Computed values

Formula, Case, Method, Remark, Result
"dissociation of adsorbed SiH3Cl into adsorbed SiH2Cl and H on Cl-covered, Si-terminated tetragonal MoSi2(112) (8.1 Cl nm⁻²)", A = 1.24 nm², rev-vdW-DF2, "the layer has a lower arrangement that the search missed; the surface itself rearranges; the layer rearranges into a higher form than its reference, and a lower one may exist; may include a further rebuilding of the surface", Si-H distance in the transition state (breaking bond) 1.87 Å; magnitude of the transition state's imaginary frequency (rigid slab) 907 cm-1; net Bader charge on the adsorbate in the transition state -0.23 e; zero-point correction to the forward barrier -0.09 eV
SiH2Cl2* → SiHCl2* + H* on the Ni/Si-terminated NiSi(010) surface (lattice parameters b < a < c), -, rev-vdW-DF2, "the barrier may be far too high, as the path may not begin at the reactant's lowest pose", Si-H distance in the transition state (breaking bond) 2.03 Å; magnitude of the transition state's imaginary frequency (rigid slab) 132 cm-1; net Bader charge on the adsorbate in the transition state -0.95 e; zero-point correction to the forward barrier 0.00 eV
the reaction Si3H8* → SiH3SiH2SiH2* + H* on Si-terminated Mo3Si(110) precovered with 8.9 Si per nm², 1.35 nm² cell, rev-vdW-DF2, -, Si-H distance in the transition state (breaking bond) 2.03 Å; magnitude of the transition state's imaginary frequency (rigid slab) 88 cm-1; net Bader charge on the adsorbate in the transition state -0.14 e; zero-point correction to the forward barrier -0.04 eV
Si3H8* → SiH3SiH2SiH2* + H* on Si-terminated PtSi(011) (b < a < c) with 15.8 Si nm⁻² preadsorbed, A = 1.58 nm², rev-vdW-DF2, the search may have missed a lower arrangement of the layer, Si-H distance in the transition state (breaking bond) 1.66 Å; magnitude of the transition state's imaginary frequency (rigid slab) 220 cm-1; net Bader charge on the adsorbate in the transition state -0.24 e; zero-point correction to the forward barrier -0.05 eV
dissociation of SiHCl3* into SiCl3* and H* on the Si-terminated NbSi2(10-12) surface precovered with 13.7 Si atoms/nm², A = 1.53 nm², rev-vdW-DF2, the layer has a lower arrangement that the search missed; the surface itself rearranges, Si-H distance in the transition state (breaking bond) 1.66 Å; magnitude of the transition state's imaginary frequency (rigid slab) 104 cm-1; net Bader charge on the adsorbate in the transition state -0.43 e; zero-point correction to the forward barrier -0.09 eV
the reaction Si3H8* → SiH3SiH2SiH2* + H* on Si-terminated tetragonal WSi2(112) precovered with 14.5 F per nm², 1.24 nm² cell, rev-vdW-DF2, "the layer has a lower arrangement that the search missed; the surface itself rearranges; counts from the reactant's rearranged layer; the top may be too high, as its layer is in a higher form than the reactant's; may include a further rebuilding of the surface", Si-H distance in the transition state (breaking bond) 1.82 Å; magnitude of the transition state's imaginary frequency (rigid slab) 809 cm-1; net Bader charge on the adsorbate in the transition state -0.03 e; zero-point correction to the forward barrier -0.07 eV
reaction Si2H6* + Cl* → SiH3SiH2* + HCl* on Ru/Si-terminated CsCl-type RuSi(110) precovered with 7.2 Cl per nm², A = 0.97 nm², rev-vdW-DF2, "the barrier may be far too high, as the path may not begin at the reactant's lowest pose; the layer rearranges into a higher form than its reference, and a lower one may exist", Si-H distance in the transition state (breaking bond) 2.20 Å; H-Cl distance in the transition state (forming bond) 1.55 Å; magnitude of the transition state's imaginary frequency (rigid slab) 656 cm-1; net Bader charge on the adsorbate in the transition state 0.12 e; zero-point correction to the forward barrier -0.06 eV